DFT results

When the sublimation Al2(OtBu)2(Me)2Cl2(s) → Al2(OtBu)2(Me)2Cl2(g) (molecular crystal, space group P21/c, 2 formula units per primitive cell, hypothetical packing copied from the Ga analogue) is calculated with r²SCAN-D4//rev-vdW-DF2 (remark: the same calculation in rev-vdW-DF2 missed its lab check on differences between like compounds), the sublimation energy at 0 K without ZPE is 89.3 kJ/mol, the Δ_subH at 298 K (approximated by static Δ_subE − 2RT) is 84.4 kJ/mol and the D4 dispersion contribution to the static sublimation energy is 56.0 kJ/mol.
We ran PBE0-D4//rev-vdW-DF2 on the sublimation In3(C2H6Sb)3(Me)6(s) → In3(C2H6Sb)3(Me)6(g) (C2H6Sb has SMILES [CH3][Sb-][CH3]) (molecular crystal, space group P21/c, 4 formula units per primitive cell) (remark: the same calculation in rev-vdW-DF2 missed its lab check on differences between like compounds) and found that its sublimation energy at 0 K without ZPE is 148.1 kJ/mol, its ΔH_subl at T = 298 K is 144.0 kJ/mol and its D4 dispersion contribution to the static sublimation energy is 178.7 kJ/mol.
We ran r²SCAN-D4//rev-vdW-DF2 on the sublimation 1/2 Zn2(C9H18NS2)4(s) → ZnC18H36N2S4(g) (C9H18NS2 has SMILES CCCCN(CCCC)C(=S)[S-]) (molecular crystal, space group P21/c, 4 formula units per primitive cell, an ordered model of a disordered crystal) (remark: the same calculation in rev-vdW-DF2 missed its lab check on differences between like compounds) and found that its sublimation energy at 0 K without ZPE is 168.7 kJ/mol and its Δ_subH at 298 K (approximated by static Δ_subE − 2RT) is 163.8 kJ/mol.
We ran r²SCAN+rVV10//rev-vdW-DF2 on the vaporization of solid CdI2 to CdI2(g) (layered structure, space group P-3m1, 1 formula unit per primitive cell) (remark: the same calculation in rev-vdW-DF2 missed its lab check on differences between like compounds) and found that its sublimation energy at 0 K without ZPE is 154.1 kJ/mol and its ΔH_subl at T = 298 K is 150.6 kJ/mol.